Q: What does AM05 give for MoTi2Zr2C4 in No. 8 (remark: doubtful: it includes the strain energy of another functional's geometry)?
A: The formation energy from the elements is -0.66 eV atom⁻¹.

Task: estimate the LAK result for TaNb3Co8Al4 in Pm-3m (remark: doubtful: it includes the strain energy of another functional's geometry).
Answer: formation energy from the elements -0.40 eV atom⁻¹